Calculated properties

the reaction Ir(CH2CHCHCH2)(Cp)* → Ir(cyclo[CCHCHCHCH])(CH2CHCHCH2)* + H* on Ir(111) precovered with 7.4 O per nm², 1.61 nm² cell by r2SCAN+rVV10//rev-vdW-DF2 (remark: the same calculation in rev-vdW-DF2 missed its lab check on clean surfaces' barriers) -> barrier height from the adsorbed reactant to the transition state 0.48 eV, ΔETS relative to the clean surface (gas-phase reference for both) -0.04 eV
amorphous-phase Ga2O3, Ga atom (bonded to 5 O; 2.59 Å from the defect) at interstitial H (charge -1; as a hydroxyl; nearest metals Ga at 2.4 Å, Ga at 2.4 Å, Ga at 2.6 Å, Ga at 2.6 Å and Ga at 2.6 Å) by r²SCAN (remark: not checked against measurements; a learned potential made the glass; metals trap two of the electrons; includes a lasting rearrangement of the glass; without the cell's charged background, about 0.2 eV higher per unit of positive charge; with the core hole its sign may differ) -> initial-state contribution to the Ga 1s binding energy shift from the average over Ga atoms in the defect-free film 0.14 eV, initial-state chemical shift of the Ga 1s XPS binding energy from the same atom's defect-free value 0.07 eV
WN (Pm-3m), Pd on N's site by RPBE on r2SCAN geometries (remark: not checked against measurements) -> solution energy of Pd relative to bulk Pd and N2 3.55 eV
monoclinic HfO2 (P21/c), F on O's site next to In on Hf's site, charge -1, spin 1/2, on the O site with 3 Hf at a mean 2.08 Å, about C1 symmetry, nucleus: O with 2 Hf at 1.97 to 2.06 Å and 1 In at 2.16 Å, 2.16 Å from the atom with the most spin by HSE (remark: this charge is never the stable one) -> local p-channel spin population (PAW-sphere projection) 0.030 electrons
OH-terminated amorphous InGaZnO4 (6.9 OH nm⁻²), band of the antisymmetric Sn-C stretch of CH3 bonded to Sn (2 modes per cell) at the reacting site before the step O-SnMe3* + H2O → O-SnMe2(OH)* + CH4 (earlier: SnMe4 binds at O-H and loses Me as CH4), 1.2 nm² per periodic cell by GGA-PBEsol (remark: one small patch, and a learned potential made the glass) -> ⟨d⟩ of the stretching bonds 2.135 angstrom
thermal ALD of Mo3Si on its own Si-terminated (110) face with Mo(N(CH3)2)4 in the first half-cycle and SiH3N(CH3)2 in the second, doses: 10 Pa for 2 s then 100 Pa for 10 s, with 5 s purges by a mean-field microkinetic model on optB88-vdW//rev-vdW-DF2 (worse than guessing on published processes) (remark: this model missed its lab check; growth from the precursor alone may be false; the model has no sink for the precursor's carbon, so any that stays limits growth; saturation is unsure, as dense layers rebuild the surface; no growth of Mo3Si, with solid C favoured; that may be false, as this functional puts deposition too far uphill; the precursor alone deposits more if its residues can form a compound; not yet steady) -> net Mo deposition per ALD cycle at 200 °C 0.098 atoms/nm², net Si deposition per ALD cycle at 200 °C 0.20 atoms/nm², net Mo deposition per ALD cycle at 300 °C 0.062 atoms/nm², net Si deposition per ALD cycle at 300 °C 0.12 atoms/nm²
substitutional indium (In_Si) near the interface in an amorphous SiO2-on-InGaZnO4 stack, both layers amorphous, a-SiO2 side, 2.1 Å from interface 2, site with 4 O nearest neighbors by HSE (remark: one site in one model; a metastable level; includes a wider rearrangement of the stack; not converged with the cell's size; this method missed its lab check; includes rebonding) -> charge transition level above the a-InGaZnO4 VBM for 0 → -1, at the fixed geometry of the initial charge state 3.31 eV, E_relax after vertical transition (0 → -1) 2.47 eV, mass-weighted distortion ΔQ (0/-1) 7.0 amu^½ Å
a free-standing (-111) film of 6 cation layers cut from monoclinic (P21/c) HfO2, with 2 H2O taken up on each face, doped with 1 La for Hf and 1 interstitial H per 44 Å² cell, dopants in the outermost cation layer by r2SCAN on r2SCAN+rVV10 geometries (remark: not checked against measurements; sensitive to the arrangement of H) -> change in vacuum-level discontinuity on dopant incorporation (surface near the dopants minus remote surface) -0.20 eV